Simulation summary

compound & space group & system & experiment & theory & remark & result \\
\hline
Pb & Im-3m & - & Pb (phase not stated): band gap 0 eV (a metal, no gap) & HSE12s & - & computed electronic band gap 0.00 eV \\
TiRhPdAg & Pmmm & on the lattice of ZrRhPdAg & - & LDA & - & DOS within ~0.2 eV of E$_F$ 0.406 states/eV per atom; average Fermi velocity 2.579 10⁵ m/s \\
LaSeTeY & R3m, rhombohedral & - & - & GGA-PBEsol & - & E$_{form}$ -1.73 eV atom⁻¹ \\
ordered Hg$_{0.25}$Zn$_{0.75}$Se$_{0.25}$Te$_{0.75}$ & R3m, rhombohedral & - & - & r²SCAN & - & mean atomic volume 28.7 Å3/atom \\
AgInTe$_2$ (silver indium ditelluride) & P3m1, trigonal & - & - & r2SCAN+SOC & - & DOS within ~0.2 eV of E$_F$ 0.115 states/eV per atom \\
AuCuZr$_2$ & P4/mmm, tetragonal & - & - & GGA-PBEsol & - & mean atomic volume 18.1 Å3/atom \\
BeMgS$_4$Zn$_2$ & R3m, rhombohedral & - & - & GGA-PBEsol & - & E$_{form}$ -0.98 eV atom⁻¹ \\
BaMgO$_6$Se$_2$ & R$\bar{3}$, rhombohedral & - & - & GGA-PBEsol & - & E$_{form}$ -1.82 eV atom⁻¹ \\
V3Zn & Pm-3n & - & - & GGA-PBEsol & - & DOS within ~0.2 eV of E$_F$ 1.851 states/eV per atom; G$_H$ 41.28 GPa; Young's modulus (Voigt–Reuss–Hill average) 115.1 GPa; elastic stiffness constant C$_{11}$ 277.1 GPa; elastic stiffness constant C$_{12}$ 134.0 GPa; elastic stiffness constant C$_{44}$ 28.08 GPa \\
N$_3$NbVZr & P3m1, trigonal & - & - & HSE12s & - & mean atomic volume 10.3 Å3/atom \\
InAlTe3 & Cmc21 & - & - & HSE06+D3(BJ) & - & bulk modulus 35 GPa \\
ordered Mg$_{0.5}$Zn$_{0.5}$O & Pmmn, orthorhombic & - & - & GGA-PBEsol & - & E$_{form}$ -2.11 eV atom⁻¹ \\
Al$_3$Ge$_3$Nb$_2$Ni$_4$ & I4/mmm, tetragonal & under an applied pressure of 20 GPa & - & HSE06 & - & DOS within ~0.4 eV of E$_F$ 0.207 states/eV per atom \\
HgMn$_4$STe$_4$ & R3m, rhombohedral & - & - & MACE-MPA-0 (machine-learned potential) & not the ground state; without LO-TO splitting & highest phonon wavenumber at q = 0 (without LO–TO splitting) 262 1/cm \\
TiNbIn2 & P4/mmm & - & - & r²SCAN & - & theoretical density 8.052 g cm⁻³; mean nearest-neighbour distance 2.941 Å; lattice parameter along the a axis 4.159 Å; lattice parameter c 4.417 Å; average In-site bond length (12 nearest neighbors) 3.002 Å \\
ordered BaMg$_{0.5}$Cd$_{1.5}$Ge$_2$ & C222, orthorhombic & - & - & HSE06 & - & mean atomic volume 25.0 Å3/atom \\